DFT results

## MgSnZn2O4 (No. 8)
PBEsol results
Hill shear modulus: 24.80 GPa
Hill-averaged Young's modulus: 68.23 GPa
ν_H: 0.376
polycrystalline P-wave velocity: 4.790 km/s
v_t (polycrystal): 2.136 km/s

## MgPtPd4 (Cmmm)
PBEsol results
heat of formation: -0.35 eV/atom

## CaPd2Ag4 (No. 139), Ag(Pd)^0 center, periodic cell with 28 atoms
optB86b-vdW results
electronic density of states near the Fermi level (within about 0.4 eV): 0.328 states/eV per atom

## HfTa3Si2 (Fmm2), neutral C interstitial, 36-atom cell
PBEsol results
electronic density of states near the Fermi level (within about 0.4 eV): 0.523 states/eV per atom